DFT results

barium gold aluminum silicide (Ba$_{2}$Au$_{2}$Al$_{6}$Si$_{3}$) [I4mm], neutral Al monovacancy (V$_\text{Al}$) (5-fold site), 26-atom supercell, referenced to the pure elements by DFT-PBEsol → E$_{form}$ 1.06 eV
ordered CaSn$_{0.75}$Ge$_{0.25}$N$_{2}$ [R$\bar{3}$m], neutral Ca monovacancy (V$_\text{Ca}$) (site 2 of 2), 32-atom supercell, referenced to the pure elements by DFT-r2SCAN → E$_{form}$ 6.31 eV
ordered PbS$_{0.75}$Te$_{0.25}$ [Cm], neutral S monovacancy (V$_\text{S}$) (6-fold site), 32-atom supercell, referenced to the pure elements by DFT-HSE06 (remark: doubtful: it includes the strain energy of another functional's geometry) → E$_{form}$ 2.16 eV
K2PbHfSe4 [P2/m], neutral Hf vacancy, 32-atom cell, from the pure elements by PET-OMat-S (machine-learned potential) → E$_{form}$ 5.88 eV
ordered SrAg$_{2}$In$_{1.5}$Al$_{0.5}$ [P$\bar{4}$m2], neutral native Ag interstitial (Ag$_\text{i}$), 30-atom supercell, referenced to the pure elements by SevenNet-0 (machine-learned potential) → E$_{form}$ 0.83 eV
PbRuTeO6 [P312], neutral Li interstitial, 27-atom cell, from the pure elements by DFT-r2SCAN → E$_{form}$ -2.18 eV
Ca$_{2}$GeP$_{2}$ [Cmc2$_{1}$], neutral native P interstitial (P$_\text{i}$), 30-atom supercell, referenced to the pure elements by PBEsol+D3 (remark: doubtful: it includes the strain energy of another functional's geometry) → E$_{form}$ 0.85 eV
rorisite (CaFCl), neutral F monovacancy (V$_\text{F}$), 24-atom supercell at +1.2% equibiaxial strain parallel to (001), pure elements as reservoirs by r2SCAN+rVV10 → E$_{form}$ 7.01 eV
Ba4Zn3Ge [Pmm2], neutral Zn vacancy (site 1 of 3), 32-atom cell, from the pure elements by DFT-PBEsol → E$_{form}$ 0.75 eV
YCu4Ga [Cmmm], neutral Y interstitial, 36-atom cell, from the pure elements by DFT-PBEsol → E$_{form}$ 2.20 eV
CaMg2Pd9 [P4/mmm], neutral Pd vacancy (site 1 of 4), 24-atom cell, from the pure elements by OFR2 (remark: doubtful: it includes the strain energy of another functional's geometry) → E$_{form}$ 1.01 eV
TiMnIrSn intermetallic [F$\bar{4}$3m], neutral Ir-on-Mn antisite (Ir$_\text{Mn}$), 32-atom supercell, referenced to the pure elements by DFT-PBEsol (remark: doubtful) → E$_{form}$ 0.33 eV